DFT results

IrLaNi [Imma, no. 74]; r²SCAN; atomic volume: 17.6 Å³ per atom